Calculated properties

formula, symmetry, case, method, remark, result
the (11-26)[1-100] symmetric tilt grain boundary in hcp Hf, -, -, r2SCAN, not checked against measurements; a lower structure may exist, work of separation relative to the crystal's relaxed free surfaces 3.47 J/m2
dissociation of adsorbed HCO into adsorbed CO and H on Rh(100), -, -, harmonic transition-state theory on rev-vdW-DF2, this method missed its lab check on barriers, log10 of the rate constant of the forward reaction in s⁻¹ at 200 °C 9.2; log10 of the rate constant of the forward reaction in s⁻¹ at 300 °C 10.0; log10 of the rate constant of the forward reaction in s⁻¹ at 400 °C 10.6; log10 of the backward rate constant in site⁻¹ s⁻¹ at 300 °C and unit coverages 2.1
"HfSSe-on-HfS₂ bilayer, AbC AbC stacked, with the HfSSe layer ordered S-Hf-Se upward", -, "stacking order: bottom → top, anions: uppercase, in-plane lattices: strained to match", rev-vdW-DF2, not checked against measurements; sensitive to the choice of valence shells, perpendicular distance between facing atomic planes of neighbouring layers 2.946 angstrom
TiC, Fm-3m, "Li diffusion by exchange with a vacancy, substituting for Ti, as a complex with a vacant Ti site", r2SCAN, not checked against measurements, "vacancy–solute binding energy, positive for attraction 1.83 eV"
clean Mo(110), -, "band of the bend of CH bonded to two C and two Mo (mixed with the bend of CH bonded to two C and Mo; skeletal bend at CH bonded to two C and two Mo; the highest in wavenumber of 3 such; one mode per cell) at the reacting site after the step aniline → NHPh* + H* (aniline dissociates at a bond to H), cell covering 1.1 square nanometres", r2SCAN+rVV10, not checked against measurements; the product may have lower forms, "integrated IR absorption intensity per cell, polarised along the surface normal 1.3 km/mol"
the aqueous cleavage of the Si-O bond of Si(OH)3-OH by OH⁻, -, "4 further explicit waters, etchant at 1 mol/L, associative path", DLPNO-CCSD(T)/CBS//B3LYP-D4 plus ωB97M-V/SMD solvation, this method missed its lab check; the change with temperature is unreliable, log10 of the Eyring rate constant per bond (s⁻¹) at 80 °C and 1 M etchant 5.0
P63mc phase of InN incorporating 2.0×10²¹ S atoms per cm³ in place of 6.25% of its N atoms, -, "without spin-orbit coupling, periodic arrangement of neutral dopant atoms, undoped bulk r2SCAN cell dimensions", HSE06 on r2SCAN geometries, not checked against measurements, Fermi level position above the conduction band edge of the undoped host in the rigid-band approximation (RBA) at the same electron count 2.099 eV; density of states at the Fermi energy for a rigid-band model of the pristine host with equal electron density 2.7e+21 per eV per cm³
wurtzite GaN, -, "B_Ga-In_Ga, charge +1, spin 1/2, about C1 symmetry, nucleus: Ga with 4 N at 1.91 to 1.93 Å, 1.93 Å from the atom with the most spin", HSE06, -, ⁶⁹Ga quadrupole coupling constant 12.3 MHz; η_Q 0.07; Voronoi atomic spin population ρ -0.005 electrons; atomic s spin population ρ_s (PAW sphere) -0.005 electrons; N_p↑ − N_p↓ in the atom's PAW sphere -0.011 electrons; N_d↑ − N_d↓ in the atom's PAW sphere 0.009 electrons
aqueous oxidation of the Si-Si bond of SiH(OH)-SiH2 in the ring SiH(OH)(SiH2)3 (a cluster model of amorphous silicon) by H2O2, -, "3 extra explicit H2O, [etchant] = 1 M, multistep oxidation pathway", LC-ωPBE-D3(BJ)/SMD//B3LYP-D4, this method missed its lab check; the change with temperature is unreliable, log10 of the Eyring rate constant per bond (s⁻¹) at 80 °C and 1 M etchant -2.8
Si₂CN₄, Aea2, Crᵢ defect, HSE06, a lower state may be missing; less sure for a partly filled d or f shell; a charge may not be stable; the host's gap may be too narrow; this method missed its lab check, (0/−) charge transition level above the VBM 4.18 eV; (0/−) charge transition level below the CBM 1.60 eV
amorphous 1:3:6 indium-gallium-zinc oxide, -, "O atom (bonded to 1 In, 1 Ga and 2 Zn; 2.71 Å from the defect) at interstitial H (charge -1; as H on metal; nearest metals Ga at 1.6 Å, Ga at 2.0 Å, Ga at 2.9 Å, In at 3.0 Å and Zn at 3.3 Å)", LAK on r2SCAN geometries, such values missed their lab check; a learned potential made the glass; usually not the lowest form at this charge, ¹⁷O quadrupolar coupling constant C_Q 2.64 MHz
one Cd atom on free-standing monolayer h-BN with a Stone-Wales defect, -, where it lands from above, r2SCAN+rVV10, this method missed its lab check; the atom heals the defect, height above the mid-plane of the sheet 3.30 angstrom
oxygen vacancy near the a-HfO₂/a-SiO₂ interface (model 2), -, "5.3 Å into the amorphous SiO2 from interface 1, total charge 0, reaction: Si-Si + HF → Si-F + H-Si", r2SCAN, one path at one site in one model; not checked against measurements, formation energy of the initial state from the neutral site and gas-phase HF -0.35 eV; transition-state energy relative to the isolated neutral site and gas-phase HF 0.86 eV; final-state energy relative to the isolated neutral site and gas-phase HF -2.50 eV
YF₃ (bulk), Pnma, etch reaction YF3(s) + CO(g) → YF3(CO)(g), ωB97M-V//r2SCAN+rVV10, only r2SCAN+rVV10 has a lab check's verdict, net reaction energy per atom removed 4.32 eV
(110) ZnF₂ surface, -, "ligand transfer F* + GeCl4 → Cl* + GeFCl3, which hands Cl to a top Zn atom (originally bonded to 5 F), simulation cell with a 1.65 nm² cross-section parallel to the surface", r2SCAN+rVV10, not checked against measurements, energy of the most stable bound configuration located relative to reactants at infinite separation -1.21 eV; reaction energy from the strongest-bound state located to the separated products 1.00 eV
"Si0.5Ge0.5(100)-(2×1), with one H on each dimer atom", -, "Ti atom (in C9H21O3Ti; bonded to 3 O, and to Si of the surface) of the adsorbed product of the step Si-H* + Ti(OiPr)4 → Si-Ti(OiPr)3* + iPrOH, coverage 0.82 per nm²", PBEsol ΔSCF on r2SCAN+rVV10 geometries, "its lab check passed, but had no case like this; one random arrangement of the alloy; its calibration, in a metal, may not carry over; the product may have lower forms; less sure, as electrons probably drifted into a level that the hole pulls down; less sure for a transition metal in a compound", "Ti 2p3/2 core-level binding energy (CLBE, from the surface's pre-adsorption vacuum level, aligned to one measured peak) 460.74 eV"
Ni2Al3, P-3m1, "I migration by the interstitial mechanism, at rest I takes a site of Al and pushes that atom out, at the highest saddle for diffusion along [001], I next to 6 Ni and 7 Al, host Al displaced off the lattice sites", r2SCAN, -, net Bader charge of iodine -0.40 e; I Bader volume 21.6 Å³
amorphous Ga-Zn oxide (Ga:Zn = 2:1), -, "Ga atom (bonded to 4 O; 2.62 Å from the defect) at interstitial H (charge +1; as a hydroxyl; nearest metals Ga at 2.4 Å, Ga at 2.5 Å, Zn at 2.5 Å, Ga at 2.6 Å and Ga at 3.4 Å)", r2SCAN, "not checked against measurements; a learned potential made the glass; includes a lasting rearrangement of the glass; without the cell's charged background, about 0.2 eV higher per unit of positive charge; with the core hole its sign may differ", Ga 1s BE shift (initial state only) vs. mean Ga BE of the defect-free film -0.02 eV; initial-state Ga 1s core-level binding energy shift relative to the same atom in the defect-free structure 0.08 eV
"wet-etch intermediate for aqueous cleavage of the In-As bond in In(OH)₂(H₂O)-AsH₂, a cluster model of InAs, by water", -, "4 further explicit waters, in pure water, hydrolysis; at this point: with the bond whole and no new group other than water on the metal", B3LYP-D4/C-PCM, -, In–As distance to the leaving group 2.813 angstrom
the first transition state in the aqueous cleavage of the Si-O bond of Si(OH)2F-OSiH3 (a cluster model of SiO2) by H3PO4, -, "1 further explicit water, etchant at 1 mol/L, associative path; at this point: Si-O forms", ωB97M-V/SMD//B3LYP-D4, -, WBI of the Si–O bond to the leaving group 0.71; intrinsic atomic orbital partial charge on the central silicon atom 1.95 e; net atomic charge of the leaving O from IAO population analysis -1.02 e; WBI of the forming Si–O bond 0.28
"HfO₂:S in the polar Pca21 orthorhombic phase, 6.25% anion-site substitution", -, "homogeneous switching, Pca2_1 → Pbcm → Pca2_1 with O crossing the cation planes, stress-free Hf₃₂O₆₀S₄ cell", LDA, not checked against measurements, "ferroelectric switching barrier 90.5 meV per formula unit; energy of the switched state relative to the initial state, with the dopant sites unchanged -0.2 meV per formula unit; ½ΔP on switching, c-axis component 54.8 μC/cm²"
ordered Hf₀.₅Zr₀.₅O₂, Pc, "Ta_Hf-Hᵢ, polar orthorhombic phase, Hf and Zr in alternate (001) planes, charge +1, spin 1/2, about C1 symmetry, nucleus: O with 1 Hf at 2.12 Å, 2 Zr at 2.15 to 2.23 Å and 1 Ta at 2.22 Å, 2.22 Å from the atom with the most spin", HSE06, this charge is never the stable one, ¹⁷O HFC principal value A_ii (lowest in magnitude) 3.23 MHz; oxygen-17 hyperfine interaction tensor eigenvalue with the middle absolute value 4.48 MHz; ¹⁷O A-tensor eigenvalue of largest magnitude -7.07 MHz; core contribution to the ¹⁷O Fermi contact term 1.72 MHz
reaction of HBr with Al(OH)₂(H₂O)–NH₂ (model compound for AlN) that cleaves the Al–N linkage in aqueous solution, -, "pathway with the new ligand coordinating to the metal first, 3 additional explicit waters, preformed etchant complex at 1 mol/L", ωB97M-V/C-PCM//B3LYP-D4, "this method missed its lab check; the metal has fewer neighbors than in many solids, so may react far more easily than its film; the metal may hold too few waters; ωB97M-V's barriers on metals are below measured ones", "effective activation Gibbs energy at 25 °C (maximum rise above the lowest preceding minimum, reactants included) 56.1 kJ mol⁻¹; log10 of the pseudo-first-order Eyring rate constant per bond in s⁻¹ at 25 °C and 1 mol/L preassociated etchant 3.0"
NbSi₂, P6₂22, "freestanding 1.62-nm-thick (10-10)-oriented thin film, 23-layer slab, Si-terminated on both sides, outermost Si–Si interlayer spacing 0.66 Å before relaxation, transport along [0001] at 300 K", r2SCAN, not checked against measurements, width-normalized ballistic conductance at ΔE_F = -0.2 eV 4.57 G₀/nm; width-normalized ballistic conductance at ΔE_F = -0.1 eV 4.53 G₀/nm; width-normalized ballistic conductance at ΔE_F = +0.1 eV 5.19 G₀/nm; width-normalized ballistic conductance at ΔE_F = +0.2 eV 4.10 G₀/nm
Ir_i in Si-rich a-SiN:H with 13 at.% H, -, "q = +3, E_F = E_g/2 above the VBM, average of the lowest-energy sites of all cells", PBEsol on r2SCAN geometries, not checked against measurements; the glass is a bond-switching model; this method may prefer other sites, solution energy referenced to bulk Ir 3.44 eV; E_sol (ref. free Ir atom) -4.94 eV
the reaction Co(tmeda)Cl2* → Co(CH3N(CH2)CH2CH2N(CH3)CH3)Cl2* + H* on Co/Si-terminated CoSi(100) precovered with 6.4 Cl per nm², -, "1.56 nm² cell, tmeda: tetramethylethylenediamine", rev-vdW-DF2, "this method missed its lab check on clean surfaces' barriers; the barrier may be too low, as DFT didn't follow the whole path", activation energy from the adsorbed reactant 1.29 eV
β-Si₃N₄(0001) functionalized with NH₂ at 6.0/nm² and NH at 6.0/nm², -, "band of the Si-N stretch of NH2 bonded to Si (mixed with the Si-N stretch of NH2 bonded to Hf and Si; 2 modes per cell) at the reacting site before the step N-HfCl2(NH2)* + NH3 → N-HfCl(NH2)2* + HCl (earlier: HfCl4 binds at N-H and loses Cl as HCl, then NH3 replaces the grafted group's Cl with NH2, releasing HCl), cell covering 1.5 square nanometres", rev-vdW-DF2, "such values missed their lab check in r2SCAN+rVV10; less sure, as it couples to atoms that were held", intensity-weighted average harmonic wavenumber 792 1/cm
"aqueous cleavage of the Si-Ge bond of Si(OH)2-Ge on an edge of a ten-atom cage cut from silicon and capped with H, as on a (100) face, with Si elsewhere (a cluster model of SiGe) by OH⁻", -, "explicit solvation by 3 further H2O, 1 mol dm⁻³ etchant, by an associative mechanism", ωB97M-V/SMD//B3LYP-D4, this method missed its lab check; ωB97M-V's barriers for Ge and SiGe are far above those from measured etch rates, "effective activation Gibbs energy at 25 °C (maximum rise above the lowest preceding minimum, reactants included) 60.4 kJ mol⁻¹; log10 of the Eyring rate constant per bond (s⁻¹) at 25 °C and 1 M etchant 2.2; log_10 of the per-bond second-order Eyring rate constant (M⁻¹ s⁻¹) at 25 °C in the dilute limit 6.6"
amorphous indium-zinc oxide (2:1 In:Zn), -, "O atom (bonded to 1 In and 3 Zn; 3.44 Å from the defect) at an O vacancy (charge +2; the missing O was bonded to 4 In; nearest metals In at 2.4 Å, In at 2.5 Å, In at 2.5 Å, In at 2.7 Å and Zn at 3.5 Å)", r2SCAN, "not checked against measurements; a learned potential made the glass; without the cell's charged background, about 0.2 eV higher per unit of positive charge; with the core hole its sign may differ", O 1s BE shift (initial state only) vs. mean O BE of the defect-free film 0.46 eV; initial-state O 1s core-level binding energy shift relative to the same atom in the defect-free structure 0.40 eV
IrCp(CO)2 adsorbed on Ir(111) precovered with 1.2 (Cp) per nm², -, 1.61 nm² cell, rev-vdW-DF2, "an adsorbate's ring lies on the surface, and has nearly left its metal", shortest Ir_ads–Ir_surf distance 2.58 angstrom; minimum bond length from adsorbed-species carbon to surface iridium 1.97 angstrom; d_max(C-C) within the adsorbate 1.52 angstrom; maximum Ir–C bond distance in the adsorbate 2.14 angstrom; maximum C–O bond distance in the adsorbate 1.19 angstrom
interstitial F at the coincidence interface of C54 TiSi2(001) with N-terminated TiN(111), -, "one solute atom per 1.38 nm², matched at 7:19 surface cells, rotated by 4.2°, TiN strained by -3.1% and -3.6%, with a the shortest axis and c the longest", PBEsol, "the same calculation in r2SCAN missed its lab check; an idealized interface, with no sites tried inside the TiN; on the faces it's nearly two separate defects; the fracture surfaces are metastable; may depend strongly on the coverage; the conductor would break within itself first", "Rice-Wang embrittlement energy per solute atom, signed negative for embrittlers and positive for cohesion enhancers, solute ending up on the TiN fracture surface -0.93 eV"
few-layer MoS₂ (N = 6) with AbA BcB AbA CaC AbA BcB stacking, -, "stacking sequence read from the bottom up, capital letters denote anions", optB86b-vdW, not checked against measurements; this method probably binds layers somewhat too strongly, areal binding energy per interlayer interface 25.23 meV/Å^2